Calculated properties

Task: estimate the DFT-PBEsol result for a HfNb6Mo2(100) slab (space group C2/m) (9.8-Å-thick slab).
Answer: DOS near EF (about ±0.2 eV) 1.186 states/eV per atom

Q: What does optB88-vdW give for a thin film exposing the (110) face of PtAl (approximately 9 Å thick, with Ga on the outermost Al sites)?
A: The DOS near EF (about ±0.2 eV) is 0.442 states/eV per atom.

Q: What does DFT-PBEsol give for a Ti2CO(110) slab (space group I41/amd) (7.5-Å-thick slab)?
A: The DOS near EF (about ±0.2 eV) is 0.480 states/eV per atom.

Task: estimate the HISS+SOC result for a thin film exposing the (001) face of Sc2GaSn3 (around 8 Å in thickness, indices relative to the ordered structure's axes, outermost Sn exchanged for Zn) (remark: doubtful).
Answer: DOS near EF (about ±0.2 eV) 0.658 states/eV per atom

Task: estimate the r2SCAN+D3(BJ)-ATM result for the (11-20) surface of SrAuBi (space group P-6m2) (11.9 Å film).
Answer: DOS near EF (about ±0.2 eV) 0.300 states/eV per atom

Task: estimate the DFT-PBEsol result for LaYGe3 (space group Cmcm).
Answer: DOS near EF (about ±0.2 eV) 0.559 states/eV per atom

Task: estimate the DFT (r2SCAN) result for HfTaB4 (space group P6/mmm).
Answer: DOS near EF (about ±0.2 eV) 0.205 states/eV per atom

Q: What does DFT-PBEsol give for the (10-10) surface of Sr2Ni4GeSi (space group P-3m1) (3.5 Å film) (remark: doubtful)?
A: The DOS near EF (about ±0.2 eV) is 1.033 states/eV per atom.

Task: estimate the LDA (VWN) result for NbRu2Fe (space group P4/mmm).
Answer: DOS near EF (about ±0.2 eV) 0.858 states/eV per atom, mean Fermi velocity ⟨vF⟩ 2.989 10⁵ m/s, spin polarisation near the Fermi level -45.07 % and maximum local spin moment 2.943 Bohr magnetons

Task: estimate the DFT (r2SCAN) result for SrCa3Rh (space group P-1).
Answer: DOS near EF (about ±0.2 eV) 0.609 states/eV per atom

Q: What does hybrid DFT (HSE06) give for Rh4Cu (space group R-3m)?
A: The DOS near EF (about ±0.2 eV) is 0.775 states/eV per atom.

Task: estimate the hybrid DFT (HSE06) result for Sc5Fe (space group C2/m).
Answer: DOS near EF (about ±0.2 eV) 0.715 states/eV per atom

Task: estimate the vdW-DF-cx result for a Mg3La4Y(110) slab (space group P4/mmm) (5.4-Å-thick slab) (remark: doubtful).
Answer: DOS near EF (about ±0.2 eV) 1.353 states/eV per atom

Task: estimate the HSE03 result for an Ir(311) slab (13.9-Å-thick slab).
Answer: DOS near EF (about ±0.2 eV) 0.870 states/eV per atom

Q: What does rVV10 give for a sheet of TaNiTe2 (space group Pmna) (1 layer)?
A: The DOS near EF (about ±0.2 eV) is 0.537 states/eV per atom.

Task: estimate the DFT (r2SCAN) result for a thin film exposing the (101) face of Ti5Sb3 (thickness t ≈ 7 Å).
Answer: DOS near EF (about ±0.2 eV) 0.937 states/eV per atom